First-principles data

| Compound | Symmetry | Method | E<sub>f</sub> [eV per atom] |
|---|---|---|---|
| Mo2AlSb3 | P-4m2 | DFT (r2SCAN) | 0.04 |